First-principles data

When TaGe2 (space group I4/mmm) is calculated with RPA@r²SCAN, the ΔE_f is -0.2 eV atom⁻¹.
We ran MACE-MPA-0 (machine-learned potential) on intermetallic Pt4Ag3Sn (space group I4/mmm) and found that its ΔE_f is -0.1 eV atom⁻¹.
When nickel platinum silicide (Ni3Pt5Si4) (space group I-42m) (ordered, space group I-42m, 42% unlike pairs) is calculated with PET-OMat-S (machine-learned potential), the ΔE_f is -0.6 eV atom⁻¹.
When La4Ni8AgHgSb6 (space group I-42m) is calculated with SevenNet-0 (machine-learned potential), the ΔE_f is -0.6 eV atom⁻¹.
When barium bismuth iodide (Ba2BiI) (space group P4/mmm) is calculated with WC, the ΔE_f is -1.5 eV atom⁻¹.
When BaAgSeF (space group P4/nmm) is calculated with DFT-PBEsol, the ΔE_f is -2.1 eV atom⁻¹.
When Al2TeSe (space group P-6m2) is calculated with vdW-DF2, the ΔE_f is -0.7 eV atom⁻¹.
We ran mBEEF on Ta2Ti2Cu3 (space group P3m1) (remark: doubtful: it includes the strain energy of another functional's geometry) and found that its ΔE_f is 0.0 eV atom⁻¹.